First-principles data

- TiSnPt2S2Se6 [Cm]: rev-vdW-DF2 mean nearest-neighbour (NN) distance of tin for a coordination number of 6 2.657 angstrom, mean nearest-neighbour (NN) distance of titanium for a coordination number of 6 2.579 angstrom